Calculated properties

DFT (r2SCAN) gives a Ga atom (bonded to 4 O; 3.88 Å from the defect) at interstitial H (charge -1; as a hydroxyl; nearest metals Zn at 2.5 Å, Ga at 2.5 Å, Ga at 2.6 Å, Ga at 2.8 Å and Ga at 3.2 Å) in non-crystalline In–Ga–Zn oxide with [In]:[Ga]:[Zn] = 2:3:1 (remark: such values missed their lab check; a learned potential made the glass; metals trap two of the electrons, and in HSE06 such forms are almost never as stable as charge +1) a ⁷¹Ga quadrupolar coupling constant C_Q of -17.7 MHz and an asymmetry parameter of the nuclear quadrupole interaction of 0.19.
RPBE on rescaled rev-vdW-DF2 geometries gives Cl_ad on the (100) face of Pd (1.6 Cl atoms/nm², most stable site) (remark: the same calculation in rev-vdW-DF2 missed its lab check on pure metals) an adsorption energy (Cl taken from gaseous HCl minus ½ H2, negative if exothermic) of -0.68 eV.